Formula; Case; Functional; Remark; Result
a-InGaZnO (In:Ga:Zn = 5:1:3); "O atom (bonded to 2 In and 1 Zn; 3.65 Å from the defect) at interstitial H (charge +1; as a hydroxyl; nearest metals In at 2.5 Å, Ga at 2.5 Å, Zn at 2.9 Å, In at 2.9 Å and In at 3.1 Å)"; HSE06 on r2SCAN geometries; "such values missed their lab check; a learned potential made the glass; includes a lasting rearrangement of the glass"; quadrupole coupling C_Q of ¹⁷O 6.01 MHz
a-InGaZnO (In:Ga:Zn = 1:3:2); "O atom (bonded to 1 Ga and 3 Zn; to 1 Ga and 2 Zn without the defect; 2.89 Å from the defect) at an O vacancy (charge 0; the missing O was bonded to 1 In, 2 Ga and 1 Zn; nearest metals In at 1.6 Å, Ga at 2.0 Å, Zn at 2.1 Å, Ga at 2.2 Å and Zn at 3.6 Å)"; HSE06 on r2SCAN geometries; "such values missed their lab check; a learned potential made the glass; the sign means little, as η is near 1"; quadrupole coupling C_Q of ¹⁷O 4.00 MHz
amorphous In-Zn oxide (In:Zn = 2:1); "O atom (bonded to 3 In; to 4 In without the defect; 2.47 Å from the defect) at an O vacancy holding two H (charge +2; as one H on metal and a hydroxyl; the missing O was bonded to 4 In; nearest metals In at 2.1 Å, In at 2.3 Å, In at 2.3 Å, In at 2.7 Å and Zn at 3.7 Å)"; DFT (r2SCAN); "such values missed their lab check; a learned potential made the glass"; "quadrupole coupling C_Q of ¹⁷O 5.13 MHz; field-gradient asymmetry η 0.48"
a-InGaZnO (In:Ga:Zn = 10:1:1); O atom (bonded to 2 In and 1 Ga at 1.90 to 2.17 Å), defect-free quenched configuration #7; r2SCAN with semicore states; "such values missed their lab check; a learned potential made the glass"; quadrupole coupling C_Q of ¹⁷O 4.93 MHz
a-In2O3; "O atom (bonded to 4 In; 3.41 Å from the defect) at interstitial H (charge -1; as a hydroxyl; nearest metals In at 2.6 Å, In at 2.7 Å, In at 2.7 Å, In at 2.9 Å and In at 3.5 Å)"; LAK on r2SCAN geometries; "such values missed their lab check; a learned potential made the glass; it may ionize in a larger cell; metals trap two of the electrons, and in HSE06 such forms are almost never as stable as charge +1; includes a lasting rearrangement of the glass"; quadrupole coupling C_Q of ¹⁷O -1.33 MHz
a-Ga2O3; "O atom (bonded to 3 Ga; 3.61 Å from the defect) at an O vacancy holding one H (charge +1; as H on metal; the missing O was bonded to 3 Ga; nearest metals Ga at 1.9 Å, Ga at 2.2 Å, Ga at 2.6 Å, Ga at 2.7 Å and Ga at 2.9 Å)"; DFT (r2SCAN); "such values missed their lab check; a learned potential made the glass"; "quadrupole coupling C_Q of ¹⁷O 4.68 MHz; field-gradient asymmetry η 0.20"
amorphous Ga-Zn oxide (Ga:Zn = 1:5); "O atom (bonded to 1 Ga and 2 Zn; 2.69 Å from the defect) at an O vacancy (charge +2; the missing O was bonded to 2 Ga and 1 Zn; nearest metals Ga at 1.9 Å, Zn at 2.2 Å, Zn at 3.3 Å, Zn at 3.5 Å and Zn at 3.5 Å)"; LAK on r2SCAN geometries; "such values missed their lab check; a learned potential made the glass; includes a lasting rearrangement of the glass"; quadrupole coupling C_Q of ¹⁷O 5.02 MHz
amorphous In-Ga-Zn oxide (In:Ga:Zn = 2:3:1); "O atom (bonded to 3 Ga; 3.38 Å from the defect) at interstitial H (charge -1; as a hydroxyl; nearest metals Ga at 2.4 Å, Ga at 2.5 Å, In at 2.6 Å, Ga at 2.7 Å and In at 2.9 Å)"; DFT (r2SCAN); "such values missed their lab check; a learned potential made the glass; it may ionize in a larger cell; metals trap two of the electrons, and in HSE06 such forms are almost never as stable as charge +1"; "quadrupole coupling C_Q of ¹⁷O 5.77 MHz; field-gradient asymmetry η 0.26"
a-InGaZnO (In:Ga:Zn = 1:3:6); O atom (bonded to 1 In and 3 Zn at 1.94 to 2.12 Å), defect-free quenched configuration #5; LAK on r2SCAN geometries; "such values missed their lab check; a learned potential made the glass"; quadrupole coupling C_Q of ¹⁷O -1.73 MHz
amorphous In-Ga-Zn oxide (In:Ga:Zn = 2:1:3); "O atom (bonded to 2 In and 1 Zn; 2.91 Å from the defect) at interstitial H (charge -1; as H on metal; nearest metals Ga at 1.6 Å, In at 1.9 Å, Zn at 2.7 Å, Zn at 3.0 Å and Ga at 3.2 Å)"; LAK on r2SCAN geometries; "such values missed their lab check; a learned potential made the glass; usually not the lowest form at this charge"; quadrupole coupling C_Q of ¹⁷O 4.38 MHz
amorphous In-Ga mixed oxide with a molar In-to-Ga ratio of 1:2; "O atom (bonded to 2 In and 2 Ga; 3.02 Å from the defect) at interstitial H (charge -1; as H on metal; nearest metals In at 1.9 Å, In at 2.0 Å, Ga at 3.2 Å, Ga at 3.2 Å and In at 3.5 Å)"; DFT (r2SCAN); "such values missed their lab check; a learned potential made the glass; usually not the lowest form at this charge; includes a lasting rearrangement of the glass"; "quadrupole coupling C_Q of ¹⁷O 2.36 MHz; field-gradient asymmetry η 0.28"
amorphous Ga-Zn oxide (Ga:Zn = 1:2); "O atom (bonded to 2 Ga and 1 Zn; 3.41 Å from the defect) at interstitial H (charge +1; as a hydroxyl; nearest metals Zn at 2.4 Å, Ga at 2.4 Å, Zn at 2.5 Å, Zn at 2.7 Å and Ga at 2.9 Å)"; DFT (r2SCAN); "such values missed their lab check; a learned potential made the glass"; "quadrupole coupling C_Q of ¹⁷O 5.61 MHz; field-gradient asymmetry η 0.54"
amorphous In-Zn oxide (In:Zn = 1:3); O atom (bonded to 1 In and 3 Zn at 1.94 to 2.11 Å), defect-free, quenched sample 5; r2SCAN with semicore states; "such values missed their lab check; a learned potential made the glass"; quadrupole coupling C_Q of ¹⁷O 0.66 MHz
amorphous In-Ga-Zn oxide (In:Ga:Zn = 3:2:1); "O atom (bonded to 2 In and 1 Ga; 2.56 Å from the defect) at interstitial H (charge -1; as H on metal; nearest metals Ga at 1.6 Å, Zn at 1.8 Å, Ga at 2.9 Å, Ga at 3.2 Å and In at 3.4 Å)"; LAK on r2SCAN geometries; "such values missed their lab check; a learned potential made the glass; usually not the lowest form at this charge"; quadrupole coupling C_Q of ¹⁷O 5.04 MHz
amorphous Ga-Zn oxide (Ga:Zn = 1:1); "O atom (bonded to 2 Ga and 1 Zn; 2.75 Å from the defect) at an O vacancy holding two H (charge 0; as two H on metals; the missing O was bonded to 2 Ga and 1 Zn; nearest metals Ga at 1.8 Å, Zn at 2.0 Å, Zn at 3.0 Å, Zn at 3.1 Å and Ga at 3.2 Å)"; HSE06 on r2SCAN geometries; "such values missed their lab check; a learned potential made the glass; includes a lasting rearrangement of the glass"; quadrupole coupling C_Q of ¹⁷O 4.95 MHz
amorphous Ga-Zn mixed oxide with a molar Ga-to-Zn ratio of 2:1; "O atom (bonded to 2 Ga and 1 Zn; 3.56 Å from the defect) at interstitial H (charge -1; as a hydroxyl; nearest metals Ga at 2.4 Å, Ga at 2.6 Å, Ga at 2.8 Å, Ga at 2.9 Å and Ga at 3.1 Å)"; LAK on r2SCAN geometries; "such values missed their lab check; a learned potential made the glass; metals trap two of the electrons"; quadrupole coupling C_Q of ¹⁷O 5.67 MHz
amorphous In-Ga-Zn oxide (In:Ga:Zn = 1:4:1); "O atom (bonded to 1 In, 2 Ga and 1 Zn; 2.93 Å from the defect) at an O vacancy (charge 0; the missing O was bonded to 1 In, 1 Ga and 1 Zn; nearest metals Ga at 1.5 Å, In at 1.6 Å, Zn at 2.2 Å, Ga at 3.3 Å and Ga at 3.6 Å)"; DFT (r2SCAN); "such values missed their lab check; a learned potential made the glass"; "quadrupole coupling C_Q of ¹⁷O 3.60 MHz; field-gradient asymmetry η 0.69"
a-InGaZnO (In:Ga:Zn = 2:1:2); "O atom (neighbours Ga at 1.88 Å (which has 4 O), Zn at 1.92 Å (3 O), In at 2.06 Å (4 O); 2.83 Å from the defect) at an O vacancy (charge +2; the missing O was bonded to 2 In and 1 Zn; nearest metals In at 2.2 Å, In at 2.3 Å, Zn at 2.5 Å, Zn at 2.9 Å and Ga at 3.5 Å)"; DFT (r2SCAN); "such values missed their lab check; a learned potential made the glass"; "quadrupole coupling C_Q of ¹⁷O 6.11 MHz; field-gradient asymmetry η 0.36"
amorphous In-Zn mixed oxide with a molar In-to-Zn ratio of 5:1; "O atom (bonded to 3 In and 1 Zn; 2.56 Å from the defect) at an O vacancy holding one H (charge -1; as H on metal; the missing O was bonded to 3 In; nearest metals In at 1.9 Å, In at 2.0 Å, In at 3.4 Å, In at 3.5 Å and Zn at 3.5 Å)"; HSE06 on r2SCAN geometries; "such values missed their lab check; a learned potential made the glass; it may ionize in a larger cell; metals trap two of the electrons, and in HSE06 such forms are almost never as stable as charge +1"; quadrupole coupling C_Q of ¹⁷O -1.55 MHz
amorphous In-Ga mixed oxide with a molar In-to-Ga ratio of 2:1; "O atom (bonded to 1 In and 3 Ga; to 3 Ga without the defect; 2.60 Å from the defect) at interstitial H (charge -1; as H on metal; nearest metals In at 1.9 Å, In at 1.9 Å, Ga at 2.3 Å, In at 3.2 Å and Ga at 3.3 Å)"; DFT (r2SCAN); "such values missed their lab check; a learned potential made the glass; usually not the lowest form at this charge"; "quadrupole coupling C_Q of ¹⁷O 3.47 MHz; field-gradient asymmetry η 0.65"
amorphous In-Ga mixed oxide with a molar In-to-Ga ratio of 1:1; "O atom (bonded to 1 In and 2 Ga; 4.00 Å from the defect) at interstitial H (charge +1; as a hydroxyl; nearest metals Ga at 2.5 Å, In at 2.6 Å, Ga at 2.6 Å, Ga at 2.7 Å and In at 2.8 Å)"; DFT (r2SCAN); "such values missed their lab check; a learned potential made the glass; includes a lasting rearrangement of the glass"; "quadrupole coupling C_Q of ¹⁷O 5.36 MHz; field-gradient asymmetry η 0.28"
amorphous In-Ga mixed oxide with a molar In-to-Ga ratio of 1:5; "O atom (neighbours Ga at 1.93 Å (which has 5 O), Ga at 1.95 Å (5 O), In at 2.08 Å (5 O), Ga at 2.29 Å (5 O); 2.43 Å from the defect) at interstitial H (charge -1; as H on metal; nearest metals Ga at 1.5 Å, In at 2.2 Å, Ga at 2.7 Å, Ga at 3.1 Å and Ga at 3.2 Å)"; HSE06 on r2SCAN geometries; "such values missed their lab check; a learned potential made the glass; usually not the lowest form at this charge"; "quadrupole coupling C_Q of ¹⁷O 3.03 MHz; field-gradient asymmetry η 0.68"
InGaZnO4 in a low-density amorphous state at 5.53 g/cm³; "O atom (bonded to 2 In and 2 Ga; 2.81 Å from the defect) at an O vacancy holding two H (charge 0; as two H on metals; the missing O was bonded to 3 In and 1 Ga; nearest metals Ga at 1.9 Å, In at 2.3 Å, In at 2.4 Å, In at 2.8 Å and Zn at 3.3 Å)"; HSE06 on r2SCAN geometries; "such values missed their lab check; a learned potential made the glass; includes a lasting rearrangement of the glass"; quadrupole coupling C_Q of ¹⁷O 3.61 MHz
a-InGaZnO (In:Ga:Zn = 1:1:2); "O atom (bonded to 1 In, 1 Ga and 1 Zn; 2.61 Å from the defect) at an O vacancy (charge +2; the missing O was bonded to 2 In and 2 Zn; nearest metals Zn at 1.8 Å, In at 2.3 Å, In at 2.3 Å, Zn at 2.8 Å and Ga at 3.3 Å)"; DFT (r2SCAN); "such values missed their lab check; a learned potential made the glass"; "quadrupole coupling C_Q of ¹⁷O 4.35 MHz; field-gradient asymmetry η 0.34"
amorphous In-Zn mixed oxide with a molar In-to-Zn ratio of 1:5; O atom (bonded to 4 Zn at 1.95 to 2.08 Å), defect-free quenched configuration #3; LAK on r2SCAN geometries; "such values missed their lab check; a learned potential made the glass"; quadrupole coupling C_Q of ¹⁷O 2.43 MHz
a-InGaZnO (In:Ga:Zn = 3:1:1); O atom (bonded to 3 In and 1 Zn at 2.01 to 2.18 Å), defect-free quenched configuration #6; LAK on r2SCAN geometries; "such values missed their lab check; a learned potential made the glass"; quadrupole coupling C_Q of ¹⁷O -1.80 MHz
amorphous In-Ga mixed oxide with a molar In-to-Ga ratio of 3:1; "O atom (bonded to 4 In; 3.37 Å from the defect) at an O vacancy holding two H (charge 0; as two H on metals; the missing O was bonded to 3 In and 1 Ga; nearest metals Ga at 2.1 Å, In at 2.2 Å, In at 2.2 Å, In at 2.3 Å and In at 3.6 Å)"; DFT (r2SCAN); "such values missed their lab check; a learned potential made the glass"; "quadrupole coupling C_Q of ¹⁷O -1.84 MHz; field-gradient asymmetry η 0.71"
amorphous Ga-Zn oxide (Ga:Zn = 5:1); "O atom (bonded to 3 Ga; 3.66 Å from the defect) at an O vacancy (charge +2; the missing O was bonded to 2 Ga and 1 Zn; nearest metals Ga at 1.6 Å, Ga at 2.4 Å, Zn at 2.8 Å, Ga at 3.4 Å and Ga at 3.6 Å)"; HSE06 on r2SCAN geometries; "such values missed their lab check; a learned potential made the glass"; quadrupole coupling C_Q of ¹⁷O 4.99 MHz
a-InGaZnO (In:Ga:Zn = 4:1:1); O atom (bonded to 3 In and 1 Ga at 1.87 to 2.33 Å), defect-free quenched configuration #6; r2SCAN with semicore states; "such values missed their lab check; a learned potential made the glass"; quadrupole coupling C_Q of ¹⁷O 2.66 MHz